Computed values

Q: What does DFT-r2SCAN give for carbon in an interstitial position (Cᵢ) in diamond cubic Si (charge 0, C2v symmetry, local vibrational mode: the 2nd highest of 2, mainly a stretch of Si-C)?
A: The harmonic wavenumber is 944 cm-1, the harmonic wavenumber (64-site cell, one k-point) is 940 cm-1, the harmonic wavenumber (¹³C in place of ¹²C at the defect's C) is 917 cm-1 and the harmonic wavenumber (³⁰Si in place of ²⁸Si at a Si 1.73 Å from the defect's C) is 936 cm-1.